Simulation summary

formula, symmetry, functional, result
Lu7AlC2, No. 225, DFT-r2SCAN, magnetic moment 0.36 μB per atom
PtSnTe, No. 198, DFT-HSE06, computed band gap 0.25 eV
Ca4MgO5, No. 166, DFT-r2SCAN, computed band gap 4.34 eV
CaCu5-type LaCo5, P6/mmm, DFT-PBE, formation energy -0.01 eV per atom
KAu4Sn2, No. 140, DFT-PBE, formation energy -0.25 eV per atom
ScVBi, No. 139, DFT-PBE, formation energy -0.18 eV per atom
LaIrGe, No. 109, DFT-r2SCAN, shear modulus 28 GPa; Young's modulus 77 GPa
full-Heusler MnFe2P, -, DFT-r2SCAN, density 7.68 g/cm³; energy above competing phases 303 meV/atom; cohesive energy 4.08 eV/atom; states at Fermi level 0.49 per eV per atom